{"compound": "bare Cu(111)", "system": "reaction Ru(EtCp)2 → C14H17Ru* + H* (by C-H scission; Ru(EtCp)2 = bis(ethylcyclopentadienyl)ruthenium) at a full inhibitor layer of 1-hexene (bound by BuCHCH2 → C6H11* + ½ H2; 2.7 per nm²), 1.48 nm² cell", "method": "r2SCAN+rVV10", "remark": "an unconfirmed saddle", "Bader partial charge on the reacting Cu atom in the transition-state structure [e]": 0.17, "Bader partial charge on the reacting C atom in the transition-state structure [e]": -0.18, "Bader partial charge on the reacting H atom in the transition-state structure [e]": -0.13}